First-principles data

compound  system  theory  remark  result
Si(100)-(2×1), with one H on each dimer atom  reaction Si-H* + InMe3 → Si-InMe2* + CH4 (ligand exchange on a hydrogen-ended surface), 1.18 nm² cell  ωB97M-V//r2SCAN+rVV10 with a CCSD(T) cluster correction  not checked against measurements  surface reaction barrier from the adsorbed reactant, E_act 1.32 eV; saddle-point energy relative to the separated reactants 0.78 eV; ΔE‡_rev (adsorbed products) 2.20 eV; overall energy barrier including desorption (largest rise from any state to a later one) 1.32 eV
amorphous SiO2 with 4.1 OH per nm²  etch step (*O)2SiF2 + MeOH(g) → (*O)SiF2(OCH3) + *OH (MeOH breaking the Si-O back bond; once the site has reacted with 1 HF), at the Si that starts bonded to F at 1.57, F at 1.58, O at 1.59 and O at 1.61 Å, whose 1.61 Å bond breaks, 1.45 nm² cell  RPBE//r2SCAN+rVV10  r2SCAN+rVV10 missed its lab check on barriers; a higher saddle may lie on the way; one patch of a glass that a learned potential made; one site of one small amorphous model; the surface is metastable, as it has a lower form  E(TS) − E(adsorbed reactants) 1.70 eV; relative TS energy (separated reactants = 0) 1.32 eV; reverse activation energy 1.36 eV
otherwise H-covered Si(001)-2×1, with its top three layers of Ge  reaction Cl* + H* → HCl(g) (recombinative desorption) with one atom from each of two neighbouring top atoms that aren't dimerised (GeH-Cl and GeH-H), 2.36 nm² surface cell  HSE06-D3(BJ)//r2SCAN+rVV10 with a ωB97M-V cluster correction  r2SCAN+rVV10 missed its lab check on barriers; a lower path may exist  forward reaction barrier, Ea,fwd 2.25 eV; ΔE‡_rev (adsorbed products) 1.87 eV